1. hafnium zirconium titanium sulfide HfZrTiS6 in Cm, monoclinic: mBEEF (remark: doubtful) average electron effective mass 0.84 m_0
2. aluminum gallium tin iodide AlGaSnI6 in R3, rhombohedral: SCAN+rVV10 (remark: doubtful) average electron effective mass 1.02 m_0